First-principles data

r2SCAN predicts that B2 PdMn (remark: not the ground state) has a net magnetization of 2.28 μB/atom.
PBE predicts that In4Al3P3As4 (R3m) (-0.5% equibiaxial strain in (0001)) has an energy relative to the unstrained structure of 0.519 meV atom⁻¹ and an average in-plane stress (tensile positive) of -0.660 GPa.
AM05 gives ScNbO4 (Cmmm) (+3.6% shear strain between [100] and [001]) an electron effective mass m* of 0.82 m₀.
PBE predicts that a 2D form of Bi2GaSbTe6 (at the lattice parameters of Bi2InSbTe6) has a mean nearest-neighbor separation of 2.873 Å, a height difference Δz between the highest and lowest atoms of 7.851 Å and an average distance from the Ga site to its 6 nearest neighbors of 3.183 Å.
TASK gives CdSnO2 (P4mm) a direction-averaged hole mass m_h (harmonic mean) of 0.755 m₀.
GW (G₀W₀@PBE) gives Pb2ZrTiO6 (PZT 50/50) (P4mm) a calculated minimum direct band gap of 3.570 eV.
r2SCAN predicts that TaW2N3 (Cm) has a calculated density of 15.67 g cm⁻³, a mean nearest-neighbor separation of 2.191 Å, a unit cell dimension a of 7.633 Å, a b of 2.891 Å, a c lattice constant of 5.777 Å and an interaxial angle β in the conventional cell of 100.9 deg.
PBEsol predicts that RuCoIr2Si8 (P2/m) (P = 2.5 GPa) has a DOS within ~0.4 eV of E_F of 0.425 states/eV per atom.
LDA predicts that beta-H2CdO2 (-0.5% equibiaxial strain in (0001)) has an energy relative to the unstrained structure of 0.236 meV atom⁻¹ and an average in-plane stress (tensile positive) of -0.816 GPa.
HSE06@PBE predicts that Al2CdS4 (Fd-3m) (at 1.5 GPa) has a calculated band gap of 3.52 eV. Experiment gives Al2CdS4 (tetragonal, I-4) at ambient pressure a band gap of 4.2 eV (approximate).
PBE predicts that Hf3Zr2C4N (Cm) (-1% equibiaxial strain in (100)) has a DOS within ~0.2 eV of E_F of 0.157 states/eV per atom.
LDA gives KO3Cl (Pnma) (under +6.75% shear between [001] and [100]) an electron effective mass m* of 3.49 m₀.